DFT results

Crystal; Space group; Case; Method; Remark; Result; lab value
intermetallic In8Al; -; slab model of the (100) surface, about 10 Å thick, with Cd for the outermost In; GAM; doubtful; work function Φ 3.77 eV; -
LaTaN2O; Pmc2_1, no. 26; -; GW (G0W0@r²SCAN); -; "calculated largest gap near EF 1.713 eV; calculated gap between the highest occupied and lowest unoccupied levels 1.713 eV"; LaTaN2O (perovskite): optical gap = 2.0 eV (powder, from absorption onset wavelength, diffuse reflectance)
YScN2; I41/amd; (110) surface, 16.6 Å film; r²SCAN+D3(BJ)-ATM; -; specific surface energy 2.55 J/m2; -
intermetallic CrRh2(010) slab; Cmcm, no. 63; 20.5 Å film; DFT-PBEsol; -; work function Φ 5.08 eV; -
cadmium zinc oxide (CdZn2O3); Pm, no. 6; N_{O} center (site 4 of 6), 8.33% N; DFT-PBEsol; -; "total magnetization of the cell 0.979 μ_B; maximum atom-resolved spin moment 0.435 μ_B"; -
intermetallic TaV2Co5(100) slab; I4/mmm, no. 139; 5.4 Å film; MACE-MPA-0 (machine-learned potential); -; specific surface energy 2.57 J/m2; -
Ca4Al6O13; I-43m; -; r²SCAN+D3(BJ)-ATM; -; "calculated largest gap near EF 4.553 eV; calculated gap between the highest occupied and lowest unoccupied levels 4.553 eV"; -
stannite Cu2HgSnSe4; I-42m, no. 121; S_{Se} center, 1 in 16; DFT-r2SCAN; -; "unit-cell parameter a 5.851 Å; unit-cell parameter c 11.44 Å; ⟨dNN⟩ (dopant site, 4-fold coordination) 2.414 Å; lattice volume change on a per-atom basis -0.909 %"; -
Mg4ZnSn3; P4/mmm; (110) surface, 6.8 Å film; DFT-HSE06; -; calculated band gap 0.00 eV; -
scandium rhodium arsenide (Sc6RhAs2); P-62m, no. 189; (10-10) slab, 6.3 Å film; DFT-HSE06; -; mean density of states in a window of roughly ±0.2 eV centred on EF 0.674 states/eV per atom; -
ruthenium boride (Ru2B3); P6_3/mmc, no. 194; Y_{Ru} center, 25% Y; DFT (LDA); -; mean density of states in a window of roughly ±0.4 eV centred on EF 0.281 states/eV per atom; -
intermetallic Co2Sn3(0001) slab; P6_3/mmc, no. 194; 12.6 Å film; OFR2; -; mean density of states in a window of roughly ±0.2 eV centred on EF 0.702 states/eV per atom; -
intermetallic Ag13In2(110) slab; P-1, no. 2; 7.8 Å film; DFT-r2SCAN; -; "mean distance to the closest neighbouring atom 2.832 Å; z_max − z_min of the slab's atomic positions 6.954 Å; minimum interatomic distance 2.812 Å"; -
intermetallic Hf4Zr2MnZn5; Cm, no. 8; -; optPBE-vdW; -; mean density of states in a window of roughly ±0.4 eV centred on EF 0.534 states/eV per atom; -
hafnium niobium boride (HfNb2B4); Immm, no. 71; neutral Vac_{B} center (3-fold site), 35-atom cell; DFT-HSE06; -; mean density of states in a window of roughly ±0.4 eV centred on EF 0.184 states/eV per atom; -
scrutinyite-type SnO2(110) slab; -; 3.7 Å film; DFT (LDA); -; CBM depth below vacuum 6.45 eV; SnO2 (P42/mnm): electron affinity = 4.3 eV